First-principles data

- Sr$_{2}$CaZn$_{2}$Ge$_{2}$ (space group #166): r2SCAN+rVV10 ε$_{2}$^inter(3 eV) 8.3, ε$_{2}$^inter(5 eV) 5.4
- Nb$_{4}$In$_{2}$CN (space group #164): r2SCAN ε$_{2}$^inter(3 eV) 18, ε$_{2}$^inter(5 eV) 12